We ran SevenNet-0 (machine-learned potential) on SnTlKF₆ (P3m1) (remark: without LO-TO splitting) and found that its highest Γ-point phonon frequency is 518 cm-1. We ran PET-OMat-S (machine-learned potential) on Al₃PAs₂ (P3m1) and found that its minimum optical phonon frequency ω_min at the Γ point (imaginary modes negative) is 48.06 cm-1.